According to DFT (PBEsol), the Mo-on-Ru substitutional defect at a CsCl-type RuAl Σ5 (310)[001] symmetric tilt CSL boundary (solute coverage 1.18 atoms/nm²) (remark: not checked against measurements) has an E_seg at the most stable site vs. the same site type in bulk RuAl (negative if bound) of -1.24 eV.